We ran r2SCAN+SOC on rhombohedral In2PSb [No. 160] (at a pressure of 6 GPa) and found that its density of states within about 0.2 eV of the Fermi level is 0.016 states/eV per atom.